| compound | space group | method | result |
|---|---|---|---|
| CaLa2Te4 | I-42d | r²SCAN+rVV10 | Ca-projected mean phonon frequency 133 1/cm; La-projected mean phonon frequency 97 1/cm; Te-projected mean phonon frequency 96 1/cm |
| Ag₂MnSnS₄ | I4̄2m | r²SCAN | Ag-projected mean phonon frequency 66 1/cm; Mn-projected mean phonon frequency 155 1/cm; Sn-projected mean phonon frequency 140 1/cm; S-projected mean phonon frequency 242 1/cm |
| MgMn5O8 | I-4m2 | r²SCAN+U | Mg-projected mean phonon frequency 330 1/cm; Mn-projected mean phonon frequency 263 1/cm; O-projected mean phonon frequency 441 1/cm |
| Sn₂MoF₈ | P1̄ | r²SCAN+U+rVV10 | Sn-projected mean phonon frequency 113 1/cm; Mo-projected mean phonon frequency 255 1/cm; F-projected mean phonon frequency 270 1/cm |
| MnNiAs | P6̄2m | r²SCAN | Mn-projected mean phonon frequency 155 1/cm; Ni-projected mean phonon frequency 161 1/cm; As-projected mean phonon frequency 182 1/cm |
| Ag₂HgSnSe₂S₂ | Fmm2 | r²SCAN+rVV10 | ⟨ω_ph⟩ 138 1/cm; Debye characteristic temperature from the first moment of the phonon spectrum 265 K; width of the largest phonon bandgap 45 1/cm; ZPVE 25.7 meV atom⁻¹; c_v at 298 K 0.250 kJ/(kg K) |
| SnGeSe₂ | Pmn2₁ | r²SCAN+rVV10 | Sn-projected mean phonon frequency 93 1/cm; Ge-projected mean phonon frequency 126 1/cm; Se-projected mean phonon frequency 129 1/cm |
| half-Heusler CePdBi | - | r²SCAN+rVV10 | Ce-projected mean phonon frequency 115 1/cm; Pd-projected mean phonon frequency 96 1/cm; Bi-projected mean phonon frequency 88 1/cm |
| Y₃Ag₃TeS₈ | R3̄m | r²SCAN | Ag-projected mean phonon frequency 43 1/cm; Y-projected mean phonon frequency 135 1/cm; Te-projected mean phonon frequency 122 1/cm; S-projected mean phonon frequency 211 1/cm |
| Pb₂Cu(OH)₄Cl₂ | P4mm | r²SCAN+rVV10 | Pb-projected mean phonon frequency 76 1/cm; Cu-projected mean phonon frequency 201 1/cm; O-projected mean phonon frequency 399 1/cm; H-projected mean phonon frequency 1622 1/cm; Cl-projected mean phonon frequency 127 1/cm |
| Ba₂TaN₃ | C2/c | r²SCAN | Ba-projected mean phonon frequency 94 1/cm; Ta-projected mean phonon frequency 187 1/cm; N-projected mean phonon frequency 431 1/cm |
| ZnBeS₂ | Cm | r²SCAN | Zn-projected mean phonon frequency 158 1/cm; Be-projected mean phonon frequency 475 1/cm; S-projected mean phonon frequency 288 1/cm |
| CaPtSn | Pnma | r²SCAN | Ca-projected mean phonon frequency 166 1/cm; Pt-projected mean phonon frequency 87 1/cm; Sn-projected mean phonon frequency 129 1/cm |
| AgB₂S₄O₁₆ | P1̄ | r²SCAN | Ag-projected mean phonon frequency 136 1/cm; B-projected mean phonon frequency 814 1/cm; S-projected mean phonon frequency 678 1/cm; O-projected mean phonon frequency 542 1/cm |
| CaSc2S4 | Pnma | r²SCAN | Ca-projected mean phonon frequency 155 1/cm; Sc-projected mean phonon frequency 211 1/cm; S-projected mean phonon frequency 234 1/cm |
| La2Si2O7 | P21/c | r²SCAN | La-projected mean phonon frequency 133 1/cm; Si-projected mean phonon frequency 580 1/cm; O-projected mean phonon frequency 453 1/cm |